| Crystal | Space group | Case | Theory | Remark | Result |
|---|---|---|---|---|---|
| ZrTiGe | P4/nmm | (001) surface | r2SCAN | on (001), next to Zr | barrier to splitting gaseous CH4 in r2SCAN 0.74 eV; barrier to splitting adsorbed CH4 in r2SCAN 0.93 eV; transition-state energy for splitting CH4 in r2SCAN 0.74 eV; energy of CH4's fragments side by side in r2SCAN -0.36 eV |
| Zr4N5(31-2) surface | C2/m | - | r2SCAN | on (31−2), C next to Zr, H to N and Zr | barrier to splitting gaseous CH4 in r2SCAN 0.81 eV; barrier to splitting adsorbed CH4 in r2SCAN 0.96 eV; transition-state energy for splitting CH4 in r2SCAN 0.81 eV |
| Sc11Ni8Bi11 | C2 | (001) surface | r2SCAN | on (001), next to Ni | barrier to splitting gaseous CH4 in r2SCAN 0.30 eV; barrier to splitting adsorbed CH4 in r2SCAN 0.48 eV; transition-state energy for splitting CH4 in r2SCAN 0.30 eV |
| NbGa2Al | I-4m2 | (112) surface | r2SCAN | on (112), next to Nb | barrier to splitting gaseous CH4 in r2SCAN 0.76 eV; barrier to splitting adsorbed CH4 in r2SCAN 0.92 eV; transition-state energy for splitting CH4 in r2SCAN 0.76 eV |
| Y2RuCu(110) surface | Fm-3m | - | r2SCAN | on (110), C next to Ru and Y, H to Ru | barrier to splitting gaseous CH4 in r2SCAN 0.54 eV; barrier to splitting adsorbed CH4 in r2SCAN 0.69 eV; transition-state energy for splitting CH4 in r2SCAN 0.54 eV |
| TaWSi | P-62m | (0001) surface | r2SCAN | on the Ta3Si side of (0001), next to Ta | barrier to splitting gaseous CH4 in r2SCAN 0.26 eV; barrier to splitting adsorbed CH4 in r2SCAN 0.52 eV; transition-state energy for splitting CH4 in r2SCAN 0.26 eV; energy of CH4's fragments side by side in r2SCAN -1.14 eV |
| Sr10GaGe5(112) surface | I422 | - | r2SCAN | on (112), C next to Sr, H to Ge and Sr | barrier to splitting gaseous CH4 in r2SCAN 0.83 eV; barrier to splitting adsorbed CH4 in r2SCAN 0.98 eV; transition-state energy for splitting CH4 in r2SCAN 0.83 eV; energy of CH4's fragments side by side in r2SCAN 0.04 eV |
| double perovskite lanthanum magnesium titanate(010) surface | - | - | r2SCAN | on (010), C next to La, H to La and O | barrier to splitting gaseous CH4 in r2SCAN 0.92 eV; barrier to splitting adsorbed CH4 in r2SCAN 1.13 eV; transition-state energy for splitting CH4 in r2SCAN 0.92 eV |